Simulation summary

- AgHg2AlTe4 in I-42m: HSEsol total magnetic moment per atom 0.00 μB per atom
- orthorhombic V4Si2C in Pbam, #55: r2SCAN bulk modulus B 207 GPa
- orthorhombic Sc2Si in Pnma, #62, (201) face: r2SCAN+rVV10 γ_surf 1.68 J/m2
- orthorhombic ZrRhCu in Cmcm, #63: r2SCAN, for the best-conducting or the mean polarisation (remark: above a zero of ε1 at 2.05 eV that is too damped to count) lowest plasmon energy (best-conducting or mean polarization) 10.79 eV
- CaSiO3 in P21/c: r2SCAN density 3.15 g/cm³, E_compound − E_competing phases 30 meV atom⁻¹, crystal binding energy relative to isolated atoms 6.30 eV/atom; vs experimental value: CaSiO3 (monoclinic): density 2.92 g/cm³ (298 K)
- orthorhombic Ir2ZrSi in Cmcm, #63: r2SCAN with the coupling to phonons Sommerfeld constant γ from r2SCAN 7.66 mJ/(mol K²)
- monoclinic Sc2PtGe in P21/m, #11, (11-2) face: r2SCAN γ_surf 1.24 J/m2
- Ca2Pd3 in Immm, (001) surface: r2SCAN+rVV10 γ_surf 1.08 J/m2
- triclinic SrZnMn(PO4)2 in P-1, #2: Boltzmann equation in r2SCAN+U off-diagonal share of the phonon thermal conductivity at 300 K in an r2SCAN+U BTE calculation 17.00 %, mean fractional linewidth ⟨Γ/ω⟩ at T = 300 K from the r2SCAN+U phonon Boltzmann equation 3.00 %
- hexagonal LiCuGe in P-6m2, #187: r2SCAN density 5.58 g/cm³, E_compound − E_competing phases 49 meV atom⁻¹, crystal binding energy relative to isolated atoms 3.31 eV/atom, total DOS at the Fermi energy 0.26 per eV per atom
- tetragonal PbZrO4 in P-421m, #113: r2SCAN+rVV10 total magnetic moment per atom 0.00 μB per atom
- wurtzite aluminium arsenide: HSE06+D3 enthalpy of formation -0.54 eV/atom; vs experimental value: AlAs (F-43m): formation enthalpy -116.32 kJ/mol, or -0.60279 eV/atom (298.15 K)